Compound & Space group & System & Method & Remark & Result \\
\hline
Hf3N8ScWY2 & C2/m & - & MACE-MPA-0 (machine-learned potential) & - & shear modulus (Hill average) 127.0 GPa; Young's modulus (Hill average) 315.3 GPa; highest zone-centre vibration of the computed cell 586.8 cm⁻¹; energy of mixing from Sc3WHf3N8 and Y3WHf3N8 in the R-3m structure 15.63 meV/atom; Poisson's ratio (Hill average) 0.242; longitudinal speed of sound in a polycrystal 6.395 km/s \\
AlHSiSr & - & film, in (11-20) orientation,, about 8 Å thick, with Cl for the outermost H & HISS & - & computed smallest direct gap 1.550 eV \\
(11-20) CdTe4Zn3 surface & R3m & 8.7 Å film & DFT-PBEsol & - & surface energy 0.3 J/m2 \\
SnTe2 & P6_3mc & bismuth at the tin position, 1 in 8 & optB86b-vdW & - & density of states within about 0.4 eV of the Fermi level 0.596 states/eV per atom \\
HfN4Ti3 & Pmmm & - & PET-OMat-S (machine-learned potential) & - & volume 10 Å³/atom \\
ZrBrClI2 & C2 & - & r²SCAN+D3(BJ) & - & energy of formation -1.7 eV/atom \\
CoMoNi2 & I4/mmm & - & DFT-HSE06 & doubtful: it includes the strain energy of another functional's geometry & energy of formation 0.3 eV/atom \\
BiScSe3 & R3m & titanium at the scandium position, 14.3% Ti & DFT (LDA) & - & net spin moment of the cell 1 μB; largest spin moment on one atom 0.900 μB \\